The (01-12) surface of delafossite CuAlO2 (R-3m) (ending in O over CuAl, from the bulk band edges) was studied in hybrid DFT (HSE06), where its electron affinity equals 2.28 eV.
Within hybrid DFT (HSE06), the cubic ZrCoBi(111) surface (F-43m) (terminated by Bi over Co, from the bulk band edges) is found to have an electron affinity of 3.69 eV.
Within DFT (r2SCAN), the rhombohedral ZrNb3O6(11-20) surface (R-3) (terminated by O over O, NbO and NbO, from the bulk band edges) is found to have an electron affinity of 3.93 eV.
Within DFT (r2SCAN), the (110) surface of CaTiO3 (Cmcm) (ending in 2 O over O and Ca, from the bulk band edges) is found to have an electron affinity of 3.90 eV.
Within r2SCAN+rVV10, the orthorhombic Cd2ZnTe2Se(110) surface (Cmc21) (terminated by ZnSe over CdTe, from the bulk band edges) is found to have an electron affinity of 4.24 eV.
A (100) slab of monoclinic La2(SO4)3 (lanthanum sulfate) (C2/c) (terminated by half a layer of O over S, from the bulk band edges) was studied in hybrid DFT (HSE06), where its electron affinity equals 2.85 eV.
Within hybrid DFT (HSE06), the (001) surface of Al2AsP (P-4m2) (ending in half a plane of Al over P, from the bulk band edges) is found to have an electron affinity of 3.96 eV.
the hexagonal LiMg2RuH7(0001) surface (P63/mmc) (terminated by 3 H over Mg, from the bulk band edges) was studied in hybrid DFT (HSE06), where its electron affinity equals 1.72 eV.
Within hybrid DFT (HSE06), a (010) slab of orthorhombic Ag3(NO3)2(N3) (Cmc21) (terminated by N over NO4, from the bulk band edges) is found to have an electron affinity of 3.11 eV.
The (101) surface of Cu2GaAlTe4 (I-4) (ending in Cu over Te, Cu, Te and Ga, from the bulk band edges) was studied in hybrid DFT (HSE06), where its electron affinity equals 3.61 eV.
Within DFT (r2SCAN), the (01-11) surface of GeSiO4 (P3121) (ending in half a plane of GeO2 over GeO2 and Si, from the bulk band edges) is found to have an electron affinity of 3.03 eV.
Within r2SCAN+U, the triclinic SrCo2(PO4)2(001) surface (P-1) (terminated by Sr over O, from the bulk band edges) is found to have an electron affinity of 1.24 eV.